Computed values

At the DFT-r2SCAN level, Zn/Hf co-substituted wurtzite GaN with cation-site fractions of 12.5% Zn and 12.5% Hf (single-domain, fully relaxed Ga36Zn6Hf6N48 supercell, one special quasi-random structure) (remark: not checked against measurements) shows a piezoelectric tensor component e33 of 1.35 C/m2, a piezoelectric tensor component e31 of -0.52 C/m2, a piezoelectric tensor component e15 of -0.25 C/m2 and an e31,eff of a substrate-clamped thin film of -1.04 C/m2.

According to DFT-PBEsol, Ga/La co-substituted wurtzite AlN with cation-site fractions of 8.33% Ga and 8.33% La (single-domain, fully relaxed Al40Ga4La4N48 supercell, one special quasi-random structure) (remark: not checked against measurements) has a piezoelectric tensor component e33 of 1.58 C/m2, a piezoelectric tensor component e31 of -0.58 C/m2, a piezoelectric tensor component e15 of -0.51 C/m2 and an e31,eff of a substrate-clamped thin film of -1.13 C/m2.

According to DFT-HSE06, GaN (wurtzite), Hf content 6.25% of cation sites, compensating cation vacancies 2.08% of cation sites (single-domain, fully relaxed Ga44Hf3N48 supercell, one special quasi-random structure) (remark: not checked against measurements) has a piezoelectric tensor component e33 of 0.90 C/m2, a piezoelectric tensor component e31 of -0.37 C/m2, a piezoelectric tensor component e15 of -0.28 C/m2 and an e31,eff of a substrate-clamped thin film of -0.62 C/m2.

According to DFT-PBEsol, Be/Ti co-substituted wurtzite GaN with cation-site fractions of 12.5% Be and 12.5% Ti (single-domain, fully relaxed Ga36Be6Ti6N48 supercell, one special quasi-random structure) (remark: not checked against measurements) has a piezoelectric tensor component e33 of 1.08 C/m2, a piezoelectric tensor component e31 of -0.40 C/m2, a piezoelectric tensor component e15 of -0.19 C/m2 and an e31,eff of a substrate-clamped thin film of -0.77 C/m2.

At the DFT (LDA) level, wurtzite ZnO with Mg on 66.7% of the cation sites ((0001) film at -3% biaxial strain, one quasi-random Mg32Zn16O48 cell, single domain) (remark: not checked against measurements) shows a piezoelectric tensor component e33 of 1.18 C/m2, a piezoelectric tensor component e31 of -0.76 C/m2, a piezoelectric tensor component e15 of -0.62 C/m2 and an e31,eff of a substrate-clamped thin film of -1.30 C/m2.

According to DFT-r2SCAN, wurtzite ZnO with Be on 8.33% of the cation sites ((0001) film at +1% biaxial strain, one quasi-random Zn44Be4O48 cell, single domain) (remark: not checked against measurements) has a piezoelectric tensor component e33 of 1.36 C/m2, a piezoelectric tensor component e31 of -0.54 C/m2, a piezoelectric tensor component e15 of -0.44 C/m2 and an e31,eff of a substrate-clamped thin film of -1.23 C/m2.

At the DFT (LDA) level, orthorhombic Pca2₁ ZrO2 ((101) film, equibiaxial strain -2%, single domain, long axis labelled 1, polarization axis labelled 3 with its sense taken from the fluorite parent) (remark: not checked against measurements) shows a piezoelectric tensor component e33 of -2.18 C/m2, a piezoelectric tensor component e31 of -1.10 C/m2, a piezoelectric tensor component e32 of -2.16 C/m2, a piezoelectric tensor component e15 of -0.17 C/m2 and a piezoelectric tensor component e24 of 0.73 C/m2.

According to r²SCAN+rVV10, ZrO2:La (Pca2₁, 6.25% cation-site substitution, 1.56% of O sites vacant for charge balance) (single-domain (001) epitaxial film at -1% in-plane biaxial strain, single Zr30La2O63 SQS, 1 ∥ long axis, 3 ∥ polarization defined relative to the fluorite phase) (remark: not checked against measurements) has a piezoelectric tensor component e33 of -1.39 C/m2, a piezoelectric tensor component e31 of -1.21 C/m2, a piezoelectric tensor component e32 of -1.95 C/m2, a piezoelectric tensor component e15 of -0.17 C/m2 and a piezoelectric tensor component e24 of 0.75 C/m2.

At the DFT (LDA) level, polar orthorhombic (Pca21) Hf0.5Zr0.5O2 with Sc on 12.5% of the cation sites and compensating vacancies on 3.12% of the O sites ((111) film at -2% biaxial strain, one quasi-random Hf14Zr14Sc4O62 cell, single domain, axis 1 the long one and 3 along the polarization as counted from fluorite) (remark: not checked against measurements; the polar phase is strongly distorted; functionals disagree widely) shows a piezoelectric tensor component e33 of -0.46 C/m2.

According to DFT (LDA), Be/Sn co-substituted wurtzite AlN with cation-site fractions of 8.33% Be and 8.33% Sn (single-domain, fully relaxed Al40Be4Sn4N48 supercell, one special quasi-random structure) (remark: not checked against measurements) has a piezoelectric tensor component e33 of 1.74 C/m2, a piezoelectric tensor component e31 of -0.67 C/m2, a piezoelectric tensor component e15 of -0.37 C/m2 and an e31,eff of a substrate-clamped thin film of -1.24 C/m2.

At the DFT-PBEsol level, ZrO2:Gd (Pca2₁, 6.25% cation-site substitution, 1.56% of O sites vacant for charge balance) (single-domain (111) epitaxial film at +1% in-plane biaxial strain, single Zr30Gd2O63 SQS, 1 ∥ long axis, 3 ∥ polarization defined relative to the fluorite phase) (remark: not checked against measurements) shows a piezoelectric tensor component e33 of -0.79 C/m2, a piezoelectric tensor component e31 of -0.98 C/m2, a piezoelectric tensor component e32 of -1.52 C/m2, a piezoelectric tensor component e15 of -0.07 C/m2 and a piezoelectric tensor component e24 of 0.90 C/m2.

At the r²SCAN+rVV10 level, phosphorus-substituted GaN in the wurtzite structure at an anion-site concentration of 4.17% (no external stress, supercell composition Ga48P2N46, one polar domain) (remark: not checked against measurements) shows a piezoelectric tensor component e33 of 0.76 C/m2, a piezoelectric tensor component e31 of -0.40 C/m2, a piezoelectric tensor component e15 of -0.28 C/m2 and an e31,eff of a substrate-clamped thin film of -0.58 C/m2.

At the DFT-r2SCAN level, Li/Ta co-substituted wurtzite AlN with cation-site fractions of 4.17% Li and 4.17% Ta (single-domain, fully relaxed Al44Li2Ta2N48 supercell, one special quasi-random structure) (remark: not checked against measurements) shows a piezoelectric tensor component e33 of 1.70 C/m2, a piezoelectric tensor component e31 of -0.59 C/m2, a piezoelectric tensor component e15 of -0.28 C/m2 and an e31,eff of a substrate-clamped thin film of -1.14 C/m2.

At the DFT-PBEsol level, ZrO2:Ba (Pca2₁, 6.25% cation-site substitution, 3.12% of O sites vacant for charge balance) (single-domain (001) epitaxial film at 0% in-plane biaxial strain, single Zr30Ba2O62 SQS, 1 ∥ long axis, 3 ∥ polarization defined relative to the fluorite phase) (remark: not checked against measurements) shows a piezoelectric tensor component e33 of -1.67 C/m2, a piezoelectric tensor component e31 of -1.50 C/m2, a piezoelectric tensor component e32 of -2.24 C/m2, a piezoelectric tensor component e15 of -0.35 C/m2 and a piezoelectric tensor component e24 of 0.55 C/m2.

According to r²SCAN+rVV10, wurtzite GaN with Ca on 25% of the cation sites and Si on 25% of the cation sites (stress-free, one quasi-random Ga24Ca12Si12N48 cell, single domain) (remark: not checked against measurements) has a piezoelectric tensor component e33 of 1.26 C/m2, a piezoelectric tensor component e31 of -0.37 C/m2, a piezoelectric tensor component e15 of -0.22 C/m2 and an e31,eff of a substrate-clamped thin film of -0.88 C/m2.

At the DFT-r2SCAN level, ZrO2:Y (Pca2₁, 18.8% cation-site substitution, 4.69% of O sites vacant for charge balance) (fully relaxed, one Zr26Y6O61 special quasirandom structure (SQS), single-domain, x_1 along the long axis and x_3 along P, with P referenced to fluorite) (remark: not checked against measurements; the polar phase is strongly distorted; a more distorted form of the stress-free polar phase is lower) shows a piezoelectric tensor component e33 of 0.01 C/m2, a piezoelectric tensor component e31 of 0.47 C/m2, a piezoelectric tensor component e32 of -0.29 C/m2, a piezoelectric tensor component e15 of 0.19 C/m2 and a piezoelectric tensor component e24 of 0.80 C/m2.